Simulation summary

compound	case	theory	remark	log10 of the uptake rate on Mo(110) over that on fluorinated Al2O3 at 150 °C	log10 of the uptake rate on Mo(110) over that on fluorinated Al2O3 at 250 °C	log10 of the uptake rate on Mo(110) over that on fluorinated Al2O3 at 350 °C
uncovered Mo(110) versus amorphous Al2O3 with a surface density of 7.2 F per nm²	initial uptake of bis(ethylbenzene)molybdenum with no inhibitor, p_precursor = 10 Pa	transition-state theory on r²SCAN+rVV10 (no better than guessing on published processes)	this method missed its lab check on sticking probabilities; first steps on ideal surfaces, not a film's selectivity; one patch of a glass that a learned potential made; the slab has a lower form; this approach missed its lab check on selectivity; uptake on Mo(110) may be too high; uptake on fluorinated Al2O3 is rough	19.7	16.1	14.1